In the lab, Ga0.5In0.5As (alloy, F-43m) shows a band gap of 0.72 eV (polycrystal, 300 K, direct, n = 5e16 to 2.5e18 cm-3, photoconductivity). According to HSE06, CuPt-ordered InGaAs2 (R3m) has a theoretical minimum direct band gap of 0.480 eV and a median energy of optical transitions of 4.220 eV. According to HSE06, ThCu2P2 (P-3m1, No. 164) has a theoretical minimum direct band gap of 1.022 eV.